Simulation summary

With PBEsol+D3, we obtain for Au4BrClK4Rb2 (space group I-4m2) an E_f of -0.72 eV per atom.
Calculations on La4Cu2O (space group I4/mmm) with PBEsol yield an electronic density of states near the Fermi level (within about 0.2 eV) of 0.811 states/eV per atom, a Voigt–Reuss–Hill shear modulus of 22.45 GPa, an E_VRH of 60.57 GPa, an elastic constant C11 of 109.8 GPa, an elastic constant C12 of 34.85 GPa and an elastic constant C13 of 52.32 GPa.
Calculations on intermetallic NbVRe2 (space group Fm-3m) with PBEsol yield a volume per atom of 14.8 A^3/atom.
Calculations on AsGa2O8Ta (space group Cmmm) (-3.6% biaxial strain in the (010) plane, other dimensions held) with r²SCAN+D3(BJ)-ATM+SOC yield an energy difference ΔE with respect to the unstrained lattice of 64.36 meV/atom and an avg. in-plane stress (+ = tension) of -30.96 GPa.
Experimentally, BaTiO3 (P4mm) has a formation enthalpy of -1659.8 kJ/mol, or -3.4405 eV/atom (298 K). Calculations on rhombohedral barium metatitanate (space group R3m) with revTPSS (remark: doubtful: it includes the strain energy of another functional's geometry) yield an E_f of -3.18 eV per atom.
Calculations on CuSiO3 (space group Pmma) (+1% biaxial strain in the (001) plane) with vdW-DF-C09 (remark: not the ground state) yield a maximum site-projected spin moment of 0.031 μ_B.
With EAM (force field), we obtain for intermetallic TaPtAl (space group Imma) a Voigt–Reuss–Hill shear modulus of 35.65 GPa, an E_VRH of 99.19 GPa, a Poisson's ratio from the Hill-averaged bulk and shear moduli of 0.391, a v_L (polycrystal) of 3.869 km s⁻¹, an isotropic aggregate V_S of 1.636 km s⁻¹ and a Debye characteristic temperature from elastic data of 215.2 K.
With HSE06, we obtain for intermetallic BaSrCa2Sn2 (space group Pmn21) a calculated band-gap energy of 0.64 eV.
With LAK, we obtain for intermetallic ZrAuAl2 (space group P4/mmm) an electronic density of states near the Fermi level (within about 0.2 eV) of 0.377 states/eV per atom and an average electron speed at the Fermi level of 6.547 10⁵ m/s.
With LDA, we obtain for SrMnAs (space group P4/nmm) (remark: not the ground state; doubtful: it includes the strain energy of another functional's geometry) an E_f of -0.51 eV per atom.
Calculations on N2OZr6 (space group P-31m) with LDA yield an E_f of -1.67 eV per atom.
Calculations on Au2Ni3AgIn2 (space group C222) with HSE06 yield an E_f of -0.03 eV per atom.
With r2SCAN, we obtain for InAl2As3 (space group Imm2) (-2.4% biaxial strain in the (001) plane) a cell length a of 4.008 Å, a b-axis length of 12.03 Å, a c lattice constant of 5.955 Å, a density of 4.553 g/cc, a mean NN distance of 2.461 Å and a minimum first-shell distance around As of 2.429 Å.
Calculations on FH3K4 (space group I4/mmm) with r2SCAN yield a CBM effective mass of 0.81 m₀.
With r2SCAN, we obtain for Cd3SeTe5Zn3 (space group P3m1) a m_h* (harmonic average over directions) of 0.289 m₀.
With r2SCAN, we obtain for Cd2GeSe4 (space group I-42m) (+2.4% biaxial strain in the (001) plane) an energy difference ΔE with respect to the unstrained lattice of 2.478 meV/atom and an avg. in-plane stress (+ = tension) of 0.586 GPa.
Calculations on intermetallic NbWMo2 (space group Imm2) with PBEsol (remark: without LO-TO splitting) yield an ω_max(Γ) of 271 cm^-1.
With PBEsol, we obtain for Zn4Hg2Se4TeS (space group Cm) a volume per atom of 24.7 A^3/atom.
With LDA, we obtain for As6C6Mn2Os (space group P-31m) (remark: doubtful: it includes the strain energy of another functional's geometry) an E_f of 1.53 eV per atom.
With PBEsol, we obtain for strontium orthogermanate (space group I4/mmm) (+2% biaxial strain in the (001) plane, other dimensions held) (remark: without LO-TO splitting) an ω_max(Γ) of 551 cm^-1.
Calculations on W2ZnSe4 (tungsten zinc selenide) (space group Fd-3m) with HSE06 yield a Voigt–Reuss–Hill shear modulus of 24.85 GPa, an E_VRH of 68.85 GPa, an elastic constant C11 of 136.1 GPa, an elastic constant C12 of 82.13 GPa, an elastic constant C44 of 23.51 GPa and a Poisson's ratio from the Hill-averaged bulk and shear moduli of 0.385.
Calculations on Ge2MgO6Zn (space group R3) with PBEsol yield an ε(0) of 13.0.
Calculations on Au2PSe4 (space group I-42m) with r2SCAN yield an electronic density of states near the Fermi level (within about 0.2 eV) of 0.708 states/eV per atom.
Calculations on NaLi2S9 (space group Imm2) with MACE-MPA-0 (machine-learned potential) (remark: doubtful: it relaxed to a cell whose proportions differ from the given one's by over 8%) yield a minimum optical phonon frequency ω_min at the Γ point (imaginary modes negative) of -39.46 cm^-1.